Formula	Case	Theory	Remark	Mo 3d5/2 binding energy (referenced to the Fermi level, calibrated to one measured line) [eV]	XPS chemical shift of Mo 3d5/2 from the substrate component [eV]
Mo(110), with half a layer of O in threefold hollows (2×1)	surface Mo atom (bonded to O and 10 Mo, and to I of the adsorbate; 1.1 Å below the adsorbate-free surface's top heavy atom; one of 4 alike) beside intact adsorbed HfI4, coverage 0.89 per nm²	PBEsol ΔSCF on r²SCAN+rVV10 geometries	its lab check passed, but had no case like this	227.98	0.09